Calculated properties

With hybrid DFT (HSE06), we obtain for GaAsO₄ in P2₁/c, No. 14 (using the ScAsO₄ cell parameters) a theoretical smallest direct gap of 1.796 eV. Calculations on Al₅InPAs₅ in Pmm2, No. 25 with Hartree-Fock yield a theoretical smallest direct gap of 7.461 eV. With B1WC, we obtain for NbNaS₂ in P6̄m2, No. 187 a theoretical smallest direct gap of 2.108 eV. Calculations on PbSrTeO₆ in P312, No. 149 with hybrid DFT (HSE06) yield a theoretical smallest direct gap of 3.547 eV. With hybrid DFT (HSE06), we obtain for Hg2Be3Se3Te2 in Cm (+2% uniaxial strain along [010]) a theoretical smallest direct gap of 1.503 eV, an energy difference ΔE with respect to the unstrained lattice of 2.076 meV per atom and a uniaxial stress (tension positive) of 1.400 GPa. With mTASK, we obtain for AlGaIn₂N₄ in Imm2, No. 44 (+1% biaxial strain parallel to (001)) a theoretical smallest direct gap of 1.569 eV. Calculations on TiLi₂K₂Se₄ in C222, No. 21 with DFT (PBEsol) yield a theoretical smallest direct gap of 1.651 eV. With M08-SO, we obtain for GaInPAs in Pmm2, No. 25 a theoretical smallest direct gap of 2.702 eV. Calculations on Bi₂CaO₄ in Fd3̄m, No. 227 with DFT (r2SCAN) yield a theoretical smallest direct gap of 2.084 eV. Calculations on rocksaline MoMgN₂ (+0.5% [112̄0] uniaxial strain) with hybrid DFT (HSE06) yield a theoretical smallest direct gap of 2.411 eV, a harmonic mean of the directional hole effective masses of 0.408 mₑ, an energy difference ΔE with respect to the unstrained lattice of 0.380 meV per atom and a uniaxial stress (tension positive) of 2.695 GPa. Calculations on GaAl₃Cd₂Te₈ in C2, No. 5 with hybrid DFT (HSE06) yield a theoretical smallest direct gap of 2.419 eV and a harmonic mean of the directional hole effective masses of 0.344 mₑ. Calculations on Zn₄MgSSe₄ in I4̄m2, No. 119 with GW (G0W0 from HSE06) yield a theoretical smallest direct gap of 3.138 eV.